Crystal; Symmetry; System; Theory; Remark; Result
amorphous In-Ga mixed oxide with a molar In-to-Ga ratio of 2:1; -; "O atom (bonded to 3 In and 1 Ga; 3.04 Å from the defect) at interstitial H (charge -1; as a hydroxyl; nearest metals In at 2.1 Å, In at 2.4 Å, In at 2.4 Å, In at 2.7 Å and In at 2.8 Å)"; HSE06 on r²SCAN geometries; "such values missed their lab check; a learned potential made the glass; the structure isn't a minimum in HSE06; it may ionize in a larger cell; metals trap two of the electrons, and in HSE06 such forms are almost never as stable as charge +1"; ¹⁷O NMR quadrupolar coupling parameter C_Q -1.62 MHz
bare (0001)-oriented β-Si3N4 surface; -; "surface N atom (bonded to 2 Si, and to Al of the adsorbate; 0.4 Å below the adsorbate-free surface's top heavy atom; one of 3 alike) beside reacted AlEt3 (split into Al (on N) and 3 × C2H5 (on Si)), surface coverage 0.67 nm⁻²"; r²SCAN+rVV10; "the surface is metastable, as it has a lower form; other products may be lower"; "interatomic distance between bonded N and Si atoms 1.73 Å; N(surface)-Al(adsorbate) bond distance 1.88 Å"
interstitial H in amorphous In-Ga-Zn oxide (In:Ga:Zn = 2:1:2); -; 161-atom sample no. 5; r²SCAN + transition-state theory; "a learned potential made the glass; the activation energy is too high, to judge by measurements"; log10 of the frequency factor D0 for diffusion in cm²/s, charge +1, 100–400 °C -1.8
single Pt adatom at a close-packed step on Pt(100); -; -; PBEsol; the same calculation in r2SCAN+rVV10 missed its lab check on barriers; "diffusion barrier for hops on the terrace above the step 1.140 eV; energy barrier for hops parallel to the step, at its lower edge 0.759 eV; E_hop for descent over the step (from the upper edge) 1.284 eV; ΔEES for the hopping mechanism, ETS(descent) − ETS(terrace) 0.072 eV; energy barrier for an adatom at the upper step edge to descend by exchange with a step-edge atom 1.028 eV; ES barrier for descent by exchange, E_saddle(step) − E_saddle(terrace) -0.183 eV"
an extra Mo atom in hydrogenated amorphous silicon nitride (SiN:H) with 20% H; -; charge +2, Fermi level at mid-gap, mean over cells' lowest sites; r2SCAN; "not checked against measurements; the glass is a bond-switching model; the glass settled further in some cells"; solution energy relative to a free Mo atom -1.36 eV
hydroxylated (-111) surface of monoclinic HfO2 with 2.3 terminal OH/nm² and 2.3 bridging OH/nm²; -; "band of the antisymmetric deformation of CH3 bonded to Al and Hf (the lower in wavenumber of 2 such; one mode per cell) at the reacting site after the step O-H* + AlMe3 → O-AlMe2* + CH4, cell covering 1.3 square nanometres"; r²SCAN+rVV10; "not checked against measurements; the product may have lower forms"; IR intensity per cell with the field normal to the surface 0.0 km/mol
P on Si's site with added H near the interface of HfO2/SiO2 on Si(001); -; 7.2 Å into the silicon from its upper (001) interface with SiO2 (interface 1); HSE06; "one site in one model; shallow levels aren't counted; the passivant doesn't stay bonded at the defect"; "equilibrium charge state at EF = E_VBM of Si 2 e; charge state of lowest formation energy at the Si conduction band minimum 0.00 e"
o-phase Hf0.5Zr0.5O2(100) on an amorphous SiO2 layer; -; "O vacancy (charge 0; 5.7 Å into the amorphous SiO2 from the interface; nearest its centre are Si at 1.4 Å, Si at 1.4 Å and O at 2.3 Å) in a stack"; PBEsol on HSE06 geometries; "atoms' shifts narrowly missed their lab check; one small model of the interface; the alloy is an ordered stand-in"; "change in initial-state Si 2p binding energy caused by the defect at one atom 3.7 Å from its centre 0.05 eV; change in initial-state Si 2p binding energy caused by the defect at one atom 3.8 Å from its centre 0.03 eV; change in initial-state O 1s binding energy caused by the defect at one atom 3.8 Å from its centre 0.01 eV"
low-density amorphous InGaZnO4 (5.24 g/cm³); -; "O atom (neighbours Ga at 1.83 Å (which has 2 O), Zn at 1.87 Å (3 O), Zn at 1.98 Å (4 O); 2.76 Å from the defect) at an O vacancy holding one H (charge 0; as H on metal; the missing O was bonded to 2 Ga and 1 Zn; nearest metals Ga at 2.1 Å, Ga at 2.5 Å, Zn at 2.7 Å, Ga at 3.4 Å and In at 3.4 Å)"; HSE06 on r²SCAN geometries; "a learned potential made the glass; this form is never the stable one in HSE06"; "site-projected s spin magnetisation (PAW sphere) 0.008 electrons; p spin population ρp inside the atom's PAW sphere 0.085 electrons"
cluster of 2 ruthenium atoms on a silanized, (101)-oriented α-cristobalite SiO2 substrate with 2.4 trimethylsilyloxy and 2.4 OH groups per square nanometre; -; non-reacted adsorption configuration; PBEsol; "the same calculation in r2SCAN+rVV10 missed its lab check; may include a change of the surface itself; an atom lies within the surface; rests on an intact structure that is metastable against reacting with the surface; the flat form isn't level"; energy of the heaped or upright form relative to the flat-lying form 0.39 eV
bare Cu(100); -; "C atom (in C6H5CoO; bonded to O and Co, and to 2 Cu of the surface) of the adsorbed product of the step CoCp(CO)2 → Co(C5H5)(CO)* + CO*, coverage 0.99 per nm²"; r²SCAN on r²SCAN+rVV10 geometries; the product may have lower forms; "ground-state QTAIM charge of C 0.64 e; net Bader charge of the core-ionized carbon atom, core-hole charge included -0.06 e; screening electrons gained by the adsorbate with the core hole (Bader count, which overstates charge transfer) 0.97"
amorphous GeSe2; -; one HF molecule; rev-vdW-DF2 on r²SCAN+rVV10 geometries; "not checked against measurements; a learned potential made the glass; in some cells a lower path may be missing, or what the saddle joins is unconfirmed, or the top is approximate, as no saddle converged"; "activation energy for permeation, from the gas phase to the top of the easiest path through the glass (median of 5 cells) 0.05 eV; migration barrier from the lowest-energy site to the highest saddle point on the most favorable path through the glass, median across 5 simulation cells 0.41 eV"
elementary step SiH3N(CH3)2* → SiH2N(CH3)2* + H* on tetragonal MoSi2(112) (Si termination) with CO pre-adsorbed at 8.1 per nm²; -; 1.24 nm² of surface per periodic cell; harmonic transition-state theory on RPBE//rev-vdW-DF2; "the surface itself rearranges; the layer rearranges into a lower form than its reference; the layer has a lower arrangement that the search missed; counts from the reactant's rearranged layer; the top may be too high, as its layer is in a higher form than the reactant's; may include a further rebuilding of the surface; only an estimate, as no saddle converged; may be too fast, as any rise to the separated fragments isn't counted; the reactant is unbound in this method, so this means little"; "log10 k_fwd (s⁻¹) at 200 °C 1.5; log10 k_fwd (s⁻¹) at 300 °C 3.4; log10 k_fwd (s⁻¹) at 400 °C 4.8"
Cl_O defect in a-In-Zn-O (In/Zn = 1/2); -; in place of an O atom that was bonded to two Zn (1.95, 2.03 Å) and two In (2.12, 2.51 Å); HSE06; "a learned potential made the glass; not checked against measurements; one site in one model"; Fermi level, counted upwards from the conduction band minimum, at which the ion takes two electrons and parts into a neutral O vacancy and a distant ion (charge +1) 0.83 eV
H interstitial near the SiO2–Si(110) interface; -; position 1.3 Å into a-SiO2 from interface 1, 2 Si nearest neighbours at charge +1, 1 Si nearest neighbours at charge -1, EF at the top of the Si valence band, chemical potential set by H2 molecules; HISS; "one site in one model; its rebonding leaves an atom further out short of a bond; not checked against measurements"; "defect formation energy in charge state 0 1.45 eV; defect formation energy in charge state -1 2.43 eV"
NbC; Fm-3m; Ge migration by the vacancy mechanism, on Nb's site, paired with a vacancy of Nb; PBEsol on r²SCAN geometries; "the same calculation in r2SCAN missed its lab check; the ideal crystal is unstable in this method"; diffusion activation energy at constant vacancy concentration 4.50 eV
germanium; -; C–vacancy pair (V_Ge–C_Ge), at the measured lattice, charge -3, spin 1/2, about Cs symmetry, nucleus: Ge with 4 Ge at 2.45 to 2.46 Å, 5.8 Å from the atom with the most spin, mean of 2 alike; PBEsol on HSE06 geometries; the isotropic part lacks core polarization; "⁷³Ge isotropic HF parameter a -2.59 MHz; ⁷³Ge axial hyperfine parameter b (defined by A∥ = a + 2b) -0.89 MHz"
HfO2 (polar orthorhombic, No. 29) doped with Sc on 3.12% of cation sites and H on 1.56% of anion sites; -; at zero stress, one Hf31ScO63H SQS realization, spatially uniform switching, roles of polar and spacer layers exchanged; r2SCAN; "the same calculation in r2SCAN+rVV10 missed its lab check; another path to the same state is lower; real films switch at far lower fields"; "Ec,int from the path's maximum slope, forward direction 18.4 MV/cm; theoretical intrinsic coercivity from the steepest slope of the polarization-reversal path, backward 18.5 MV/cm"
silicon; -; Sn–Pt complex (Sn_Si–Pt_Si), charge +1, spin 1/2, about Cs symmetry, nucleus: Si with 3 Si at 2.34 to 2.36 Å and 1 Pt at 2.35 Å, with the most spin; HSE06; the isotropic part lacks core polarization; "²⁹Si HFC Axx (principal value of smallest magnitude) -36.6 MHz; intermediate-magnitude principal value of the ²⁹Si hyperfine tensor -37.2 MHz; largest-magnitude principal value of the ²⁹Si hyperfine tensor -119 MHz"
reaction Mo(PhEt)2* → Mo(PhEt)* + PhEt* on Mo(110) precovered with 4.6 NH per nm²; -; 1.75 nm² cell, PhEt: ethylbenzene; harmonic transition-state theory on RPBE//rev-vdW-DF2; "the path may rise further; only an estimate, as no saddle converged; may be too fast, as any rise to the separated fragments isn't counted; the reactant is unbound in this method, so this means little"; "log10 k_fwd (s⁻¹) at 200 °C -1.0; log10 k_fwd (s⁻¹) at 300 °C 1.3; log10 k_fwd (s⁻¹) at 400 °C 3.0"
an O vacancy near the interface of SiO2 on relaxed Si0.25Ge0.75(001); -; 1.5 Å into the amorphous SiO2 from interface 1, at a site bonded to 2 Si; HSE06; one site in one model; "total spin moment in charge state 0 0.00 μ_B; shortest Si-Si distance across the vacancy in charge state 0 2.39 Å"
free-standing (11-20) film of 8 cation layers cut from hexagonal (P-3m1) La2O3; -; indexed in a 3.9 × 3.9 × 6.1 Å basis, double-sided HF adsorption, 2 per side per 41 Å² cell; r²SCAN+rVV10; not checked against measurements; "mean metal–ligand bond length of surface OH species attached to 3 metal centres 2.64 Å; avg. OH Bader charge (at the surface, bound to 3 cations) -0.76 e"
amorphous multicomponent oxide with In, Ga and Zn cations in a mole ratio of 10:1:1; -; "O atom (bonded to 2 In, 1 Ga and 1 Zn; 2.96 Å from the defect) at an O vacancy holding one H (charge +1; as H on metal; the missing O was bonded to 2 In and 1 Ga; nearest metals Ga at 2.0 Å, In at 2.3 Å, In at 2.7 Å, Zn at 3.7 Å and Ga at 3.8 Å)"; LAK on r²SCAN geometries; "such values missed their lab check; a learned potential made the glass"; ¹⁷O NMR quadrupolar coupling parameter C_Q 1.25 MHz
gallium nitride; -; P–Fe complex (P_N–Fe_Ga), most stable configuration of each charge state; DD-r²SCAN; not checked against measurements; "Ω_rel at q = 0 14.7 Å^3; slope of the defect formation energy versus biaxial strain in the (001) plane (tensile positive) for charge state 0 -315 meV/%; dE_f/dε (uniaxial stress ∥ [100], tensile ε > 0, q = 0) -106 meV/%"
Si on C's site near the interface of SiO2 on 4H-SiC(1-100); -; 1.0 Å into the 4H-SiC from interface 2, at a site bonded to 4 Si; HSE06; "one site in one model; shallow levels aren't counted"; "most stable defect charge state at the valence-band edge of 4H-SiC 1 e; thermodynamically stable charge state with the Fermi level at the 4H-SiC CBM 0.00 e"
AlN(10-10), with one NH2 on each top Al and one H on each top N; -; loss peak (mostly the N-H stretch of weakly hydrogen-bonded NH bonded to three Al) in the infrared difference spectrum (after less before, reacting groups only, field normal to the surface, 20 cm-1 line width) of the step N-H* + N-Hf(NH2)3* → (N)2Hf(NH2)2* + NH3 (earlier: HfCl4 binds at N-H and loses Cl as HCl, then NH3 replaces the grafted group's Cl with NH2, releasing HCl (three times)), 0.9 nm² cell; r²SCAN+rVV10; the product may have lower forms; band position (harmonic approximation) 3377 1/cm
perovskite cell of 8 SrHfO3 units with co-substitution of 1 Hf by Zn and 2 Sr by La; -; energetically preferred among sampled configurations, mechanically free, P1 structure; r²SCAN+rVV10; not checked against measurements; "⟨Sr–X⟩ bond length 2.664 Å; smallest nearest-neighbor distance around Sr 2.458 Å; Sr-site ECoN 7.7; greatest distance of any Sr atom from its ideal site 0.29 Å; ⟨La–X⟩ bond length 2.560 Å; smallest nearest-neighbor distance around La 2.364 Å"
4H-silicon carbide; #186; Si–Si complex (Si_C–Si_C), most stable configuration of each charge state; HSE06; not checked against measurements; "lowest diagonal component of the elastic dipole tensor in its principal axes, for charge state +2 and a Fermi level at the valence band edge (positive if it swells the crystal) 16.3 eV; P2 (principal elastic dipole components ordered P1 ≤ P2 ≤ P3, positive = expansive), q = +2, EF = E_VBM 45.8 eV; largest elastic dipole eigenvalue at charge +2, Fermi energy at the valence-band maximum (positive if the lattice expands) 52.8 eV"
c-boron nitride; -; Mg–C complex (Mg_B–C_N), charge -1, spin 1/2, about C3v symmetry, nucleus: C with 3 B at 1.54 Å and 1 Mg at 1.88 Å, part of the defect and with the most spin; r²SCAN on HSE06 geometries; in a test radical the isotropic part was over 25% off the all-electron value; "¹³C Fermi contact term a 121 MHz; ¹³C anisotropic hyperfine parameter b (A∥ = a + 2b) 72.6 MHz"
Ir(111)-(2×2) with 0.25 ML of O in fcc sites; -; Mo atom (bonded to O and 4 Cl, and to O of the surface) of intact adsorbed MoOCl4, surface coverage 0.98 nm⁻²; r²SCAN+rVV10; at best metastable, as a reacted form is lower; "interatomic distance between bonded Mo and O atoms 1.75 Å; smallest bonded Mo–Cl distance 2.30 Å; longest Mo–Cl bond length 2.64 Å; bond length between adsorbate Mo and surface O 2.05 Å; z coordinate relative to the highest non-hydrogen atom of the slab without adsorbate 1.5 Å"
isolated Mn adatom at the B-type step (triangular microfacet) on Au(111); -; -; PBEsol; the adatom is metastable, as it's lower once it enters or rearranges the surface; energy at the lower step edge relative to the terrace -0.765 eV
H_i defect in amorphous In-Sn oxide, cation ratio In:Sn = 5:1; -; -; HSE06; "a learned potential made the glass; not checked against measurements"; σ(Em,min) over sites, proton hop to another O, q = +1 0.17 eV